Simulation summary

GaAlSb₂ [P4̄m2, #115], vanadium atom occupying a Ga lattice site, an ordered alloy
functional: DD-RSH-CAM
distance from the V atom to its nearest neighbour, Sb (charge 0): 2.69 Å
displacement of the V atom from the lattice site (charge 0): 0.05 Å
distance from the V atom to its nearest neighbour, Sb (charge -1): 2.73 Å
displacement of the V atom from the lattice site (charge -1): 0.20 Å

GaAs(110) passivated with one OH group on every outermost Ga and one H atom on every outermost As, band of the rock of CH3 bonded to Si (the highest in wavenumber of 3 such; 3 modes per cell) at the reacting site after the step O-H* + SiMe3(NMe2) → O-SiMe3* + HNMe2, 1.4 nm² cell
functional: rev-vdW-DF2
remark: not checked against measurements; the product may have lower forms
infrared intensity (per cell, field normal to the surface): 5.8 km/mol

Al-doped t-ZrO₂ (P42/nmc, 6.25% cation substitution, 1.56% of O sites vacant for charge compensation, dopants filling successive cation planes normal to the polar-phase c axis), stress-free, Zr30Al2O63 cell
functional: HSE06 hybrid DFT
remark: not checked against measurements
shortest edge of the pseudocubic cell: 5.061 Å
middle edge of the pseudocubic cell: 5.062 Å
longest edge of the pseudocubic cell: 5.189 Å

lutetium-doped GaN, hexagonal BN-like polymorph with planarity enforced, 33.3% cation-site doping, clamped to the wurtzite phase's (0001) plane at +1% biaxial strain, one quasi-random Ga32Lu16N48 cell
functional: r²SCAN+rVV10
remark: not checked against measurements
lattice constant a: 3.391 Å
lattice constant c: 4.916 Å

PtAl2 [Fm-3m], fluorite-type structure, under a constant hydrostatic tension of 2 GPa, in shear on (001) along [110], other stresses relaxed, stress and strain counted from the hydrostatic state
functional: r2SCAN meta-GGA
remark: past the first instability in r2SCAN
shortest Al-Al distance (among the unstrained crystal's neighbours, at the highest stress): 2.72 Å
longest Al-Al distance (among the unstrained crystal's neighbours, at the highest stress): 3.55 Å
shortest Pt-Al distance (among the unstrained crystal's neighbours, at the highest stress): 2.44 Å
longest Pt-Al distance (among the unstrained crystal's neighbours, at the highest stress): 3.00 Å

corundum-type gallium oxide, point defect Ca_Ga
functional: r2SCAN meta-GGA
distance from the Ca atom to its nearest neighbour, O (charge +1): 2.13 Å
displacement of the Ca atom from the lattice site (charge +1): 0.12 Å
distance from the Ca atom to its nearest neighbour, O (charge 0): 2.13 Å
displacement of the Ca atom from the lattice site (charge 0): 0.23 Å
distance from the Ca atom to its nearest neighbour, O (charge -1): 2.14 Å
displacement of the Ca atom from the lattice site (charge -1): 0.15 Å

amorphous indium gallium zinc oxide with an atomic ratio of In:Ga:Zn = 2:1:3, O atom (bonded to 2 In and 2 Zn; 3.03 Å from the defect) at an O vacancy (charge 0; the missing O was bonded to 2 In and 1 Zn; nearest metals Zn at 1.3 Å, In at 2.1 Å, In at 2.2 Å, Ga at 2.9 Å and Ga at 3.0 Å)
functional: HSE06 on r²SCAN geometries
remark: such values missed their lab check; a learned potential made the glass
quadrupole coupling C_Q of ¹⁷O: 3.90 MHz

aqueous cleavage of the Sn-O bond of SnF₃-OSi(OH)₃ (a cluster model of a silicate of Sn) by acid hydrolysis with H₃O⁺, 3 further explicit waters, etchant at 1 mol/L, hydrolysis
functional: LC-ωPBE-D3(BJ)/SMD//B3LYP-D4
remark: this method missed its lab check; includes the metal's uptake of water; the metal may hold too few waters; forms with a further bridge, which can be much lower, were left out
Gibbs energy of the reactant complex relative to the separated reactants (25 °C): -79.8 kJ/mol
Gibbs energy of the transition state relative to the separated reactants (Sn-O breaks, 25 °C): -24.1 kJ/mol
Gibbs energy of the product complex relative to the separated reactants (25 °C): -73.5 kJ/mol

amorphous indium gallium oxide with an atomic In:Ga ratio of 2:1, O atom (bonded to 2 In and 1 Ga; to 3 In and 1 Ga without the defect; 2.19 Å from the defect) at interstitial H (charge -1; as a hydroxyl; nearest metals In at 2.6 Å, In at 2.6 Å, Ga at 2.8 Å, Ga at 2.9 Å and In at 2.9 Å)
functional: r2SCAN meta-GGA
remark: not checked against measurements; a learned potential made the glass; it may ionize in a larger cell; metals trap two of the electrons, and in HSE06 such forms are almost never as stable as charge +1; includes a lasting rearrangement of the glass; without the cell's charged background, about 0.2 eV higher per unit of positive charge; with the core hole its sign may differ
initial-state O 1s binding-energy shift (relative to its element's mean in the defect-free film): -0.46 eV
initial-state O 1s binding-energy shift (relative to the same atom without the defect): -0.12 eV

bare Mo(110), band of the bend of CH bonded to two C and Mo (the lower in wavenumber of 2 such; one mode per cell) at the reacting site before the step C5H5* → C5H4* + H* (earlier: Cp is adsorbed alone), 1.1 nm² cell
functional: rev-vdW-DF2
remark: not checked against measurements
infrared intensity (per cell, field normal to the surface): 6.5 km/mol

α-cristobalite SiO₂(101) surface with 4.9 single silanol groups per nm², band of the bend of OH bonded to Si (mixed with the bend of OH bonded to B; one mode per cell) at the reacting site after the step B-O-H* + Hf(NMe2)4 → B-O-Hf(NMe2)3* + HNMe2 (earlier: BCl3 binds at O-H and loses Cl as HCl, then H2O replaces the grafted group's Cl with OH, releasing HCl (twice)), 1.6 nm² cell
functional: rev-vdW-DF2
remark: such values missed their lab check in r2SCAN+rVV10; the product may have lower forms
harmonic wavenumber: 1061 cm-1

non-crystalline Y₂Si₂O₇, reaction Si-O + NH3 → Si-NH2 + H-O of one molecule with one Si-O bond, at one 1.61 Å bond picked for a low transition state, with the attacked Si bonded to 4 O, and the leaving O to 1 Si and 2 Y at angles of 120° and 130° to the bond
functional: r²SCAN+rVV10
remark: a learned potential made the glass; other bonds change too; the attacked bond doesn't fully break
zero-point correction to the reaction energy (from the free gas and the empty glass): 0.13 eV